Formula; Space group; Theory; Remark; Total magnetic moment per atom [μB per atom]
Al5Si4C4N5; P3m1; r2SCAN+rVV10; -; 0.00
WCo3N4; I-42m; DFT (r2SCAN); -; 0.00
BiAgCs2Cl6 double perovskite; -; HSEsol; -; 0.00
cubic antiperovskite AlLa3N; -; DFT (PBEsol); -; 0.00
CaSrTeSe; Pmmn; r2SCAN+rVV10; -; 0.00
Er2La4O9; C2/m; HSEsol; 4f moments left out; 0.00
NbCr2O6; P42/mnm; DFT (r2SCAN); -; 0.56
LaSb; P63/mmc; r2SCAN+rVV10; -; 0.00
Sn3GeH4P4O12; P1; DFT (r2SCAN); -; 0.00
BaSi4O9; P321; DFT (r2SCAN); -; 0.00
Cu4Os2Ba2As3P2; I4/mmm; DFT (r2SCAN); -; 0.00
Zn5Te4Se; C2; DFT (r2SCAN); -; 0.00
BaCu2SnS4; Ama2; hybrid DFT (HSE06); -; 0.00
Ti4Si2C3; P-3m1; DFT (r2SCAN); -; 0.00
Co8Au; I4/mmm; DFT (r2SCAN); -; 1.65
GaAcLaN3; C2/c; r2SCAN+rVV10; -; 0.00
RbFrS; R-3m; rev-vdW-DF2; -; 0.00
V7NbGaGd7O32; Cm; hybrid DFT (HSE06); the magnetic order is undecided; 0.15
gadolinium scandium aluminum garnet (Al3Sc2Gd3O12); -; r2SCAN+rVV10; the magnetic order is undecided; 0.00
Th3SiS8; I-42m; r2SCAN+rVV10; -; 0.00
VNb31Ge15B; P1; DFT (r2SCAN); -; 0.00
BaTiN2; P4/nmm; DFT (r2SCAN); -; 0.00
AgGaCl4; P21/c; r2SCAN+rVV10; -; 0.00
In4SbAs3; Cmcm; r2SCAN+rVV10; -; 0.00